[PBEsol] hexagonal magnesium rhodium arsenide (MgRh6As4) (P-6m2), after r2SCAN structural relaxation: a-axis ρ₀λ figure of merit in the constant-mean-free-path approximation = 20.8 ×10⁻¹⁶ Ω m², resistivity–mean free path product for transport along c, constant-λ approximation = 20.4 ×10⁻¹⁶ Ω m², resistivity scaling figure of merit ρλ (constant-λ approximation, from orientation-averaged σ) = 20.7 ×10⁻¹⁶ Ω m²
[r²SCAN] tetragonal platinum gallium phosphide (Pt5GaP) (P4/mmm), after r2SCAN structural relaxation (remark: the lattice has imaginary phonons at 295 K in one or more functionals): a-axis ρ₀λ figure of merit in the constant-mean-free-path approximation = 41.7 ×10⁻¹⁶ Ω m², resistivity–mean free path product for transport along c, constant-λ approximation = 31.8 ×10⁻¹⁶ Ω m², resistivity scaling figure of merit ρλ (constant-λ approximation, from orientation-averaged σ) = 37.8 ×10⁻¹⁶ Ω m²